Computed values

DFT (r2SCAN) predicts that Ti3MoAl8 in Amm2 (-1.5% uniaxial strain along [100]) has a mean atomic volume of 15 Å³/atom. SCAN gives BaSnCSe in R3m (at 2 GPa) (remark: doubtful) a N(E) within ~0.2 eV of E_F of 0.216 states/eV per atom.